Calculated properties

Within r²SCAN+SOC, Mo₁₅SiSb₁₁ (Cm) is found to have a density of states within about 0.4 eV of the Fermi energy of 0.544 states/eV per atom.

the Hf₂AlN(112̄0) surface (R3̄m) (7.9 Å film) was studied in SOGGA, where its density of states within about 0.2 eV of the Fermi energy equals 0.531 states/eV per atom.

IrBiTe (P213) was studied in r²SCANh (remark: doubtful: the k-points may have missed a band edge, or a crossing of bands), where its computed width of the largest electronic gap close to E_F equals 1.247 eV and its computed ε(lowest unoccupied) − ε(highest occupied) equals 1.247 eV.

Rb₆Na₂Au₄Bi₃Sb (Cm) was studied in BLYP, where its computed band gap equals 0.71 eV.

the Cs₂GeCl₅Br(100) surface (I4mm) (7.3 Å film) was studied in DFT-r2SCAN, where its CBM depth below vacuum equals 4.47 eV.

Within WC, the (100) surface of LuAu3 (Pmmn) (7.4 Å film) (remark: doubtful) is found to have a density of states within about 0.2 eV of the Fermi energy of 0.355 states/eV per atom.

Within DFT-PBEsol, the ramsdellite-type TiO₂(100) surface (9.4 Å film) is found to have an E_vac − E_VBM of 8.03 eV. Experiment gives TiO2 (anatase, I41/amd) an ionisation energy of 7.3 eV (valence band maximum relative to vacuum).

Within DFT-r2SCAN, a neutral Au vacancy in YAuSi (P-6m2) (36-atom cell) is found to have a density of states within about 0.4 eV of the Fermi energy of 0.524 states/eV per atom.

The neutral In self-interstitial (Inᵢ) in Rh₃In₄ (R3̄m) (28-atom cell) was studied in DFT-r2SCAN, where its density of states within about 0.4 eV of the Fermi energy equals 0.345 states/eV per atom.

The (100) surface of Ni4Zn3Ge (I4/mmm) (5.7 Å film) was studied in DFT (LDA), where its density of states within about 0.2 eV of the Fermi energy equals 0.554 states/eV per atom.

Fr2AgAuCl6 (I4/mmm) was studied in HISS, where its computed band gap equals 2.34 eV.

the BaAuGa₂(001) surface (Cmcm) (7.2 Å film) was studied in DFT-PBEsol, where its surface energy per unit area equals 0.73 J m⁻².

The neutral S self-interstitial (Sᵢ) in Cu₂Cr₃SbS₈ (R3̄m) (28-atom cell) was studied in GAM, where its density of states within about 0.4 eV of the Fermi energy equals 0.158 states/eV per atom, its spin polarization near E_F equals 24.77 %, its total spin magnetic moment of the cell equals 16.01 μB and its largest atomic spin magnetic moment equals 3.126 μB.

Within DFT (LDA), neutral interstitial O (Oᵢ) in In₅AlPSb₅ (P1) (36-atom cell, from the pure elements) (remark: doubtful: it includes the strain energy of another functional's geometry) is found to have an energy of formation of -2.44 eV.

Neutral interstitial Cu (Cuᵢ) in Ga₃Al₄P₆As (R3m) (56-atom cell, from the pure elements) was studied in vdW-DF-C09 (remark: doubtful: it includes the strain energy of another functional's geometry), where its energy of formation equals 1.99 eV.

Within DFT-HSE06, the Au₄GaSnSb₂(100) surface (I4/mmm) (8.4 Å film) is found to have a density of states within about 0.2 eV of the Fermi energy of 0.416 states/eV per atom.

Within PBEsol+DMFT, MnTa₂F₁₂ (P1̄) is found to have a maximum long-time d-shell magnetic moment in the paramagnetic phase of 4.908 μB and a maximum equal-time d-shell moment of 4.917 μB.

Mn substituting for Ti (Mn_Ti) in TiPdSi (Pnma) (25% Mn) was studied in MS0 (remark: doubtful: the moment doesn't fit the electron count, so bands are partly filled on this k-mesh), where its computed ε(lowest unoccupied) − ε(highest occupied) equals 0.000 eV.

Within DFT-r2SCAN, Ba₄Cu₃AuAs₄ (Imm2) is found to have an atomic volume of 25.8 Å³ per atom.

C substituting for N (C_N) in Hf₃ZrN (Pm3̄m) (1 in 8) was studied in DFT-r2SCAN, where its lattice constant a equals 4.517 Å, its mean distance between the dopant and its 6 nearest neighbours equals 2.280 Å and its volume change per atom equals 0.510 %.

Within DFT-PBEsol, MgCd2ZnO4 (Cmmm) is found to have an average distance d_avg from Mg to the 6 nearest atoms of 2.252 Å.

Ru₂NiPtAl₄ (Cmmm) was studied in r²SCAN-L (remark: doubtful: it includes the strain energy of another functional's geometry), where its mixing energy relative to RuPtAl₂ and RuNiAl₂ in the P4/mmm structure equals -0.667 meV/atom.

Mo substituting for Ta (Mo_Ta) (site 1 of 2) in ordered Ta₀.₃₇₅Nb₀.₆₂₅N (P6̄m2) (11.1% Mo) was studied in DFT-HSE06, where its density of states within about 0.4 eV of the Fermi energy equals 0.106 states/eV per atom.

Within DFT-PBEsol, the (001) surface of Pt3AgCu8 (C2/m) (12.8 Å film) (remark: doubtful: the cells may differ in a second way, such as a distortion that only some of them made, so their differences needn't come from the stated change) is found to have a surface energy per unit area of 1.76 J m⁻².

Within r²SCAN+rVV10, an isolated sheet of AsSe₂ (C2/m) (5 layers) is found to have a cleaving energy of 0.35 J m⁻².

Within rev-vdW-DF2, Al substituting for Cr (Al_Cr) in beta-Cr₂N (P3̄1m) (1 in 18) is found to have a density of states within about 0.4 eV of the Fermi energy of 1.031 states/eV per atom.

Within DFT-HSE06, the (100) surface of LaPtGe3 (P2/m) (4.2 Å film) is found to have a density of states within about 0.2 eV of the Fermi energy of 0.463 states/eV per atom.

Hf₆GeAs₂ (P31m) was studied in mBEEF, where its density of states within about 0.4 eV of the Fermi energy equals 0.445 states/eV per atom.

Within r²SCAN+D3(BJ), an isolated sheet of InSbS (Cm) (1 layer) (remark: doubtful) is found to have an E_vac − E_VBM of 6.75 eV.

A neutral Ti vacancy (V_Ti) in G-phase Ti₆Ni₇Al₁₆ (29-atom cell) was studied in DFT-r2SCAN, where its density of states within about 0.4 eV of the Fermi energy equals 0.458 states/eV per atom.

the Sr₂SiO₄(010) surface (Fddd) (7.6 Å film) was studied in DFT-r2SCAN, where its computed lowest direct bandgap equals 2.704 eV.

The (110) surface of V2Sn (I4/mmm) (4.6 Å film) was studied in DFT-r2SCAN, where its computed band gap equals 0.00 eV.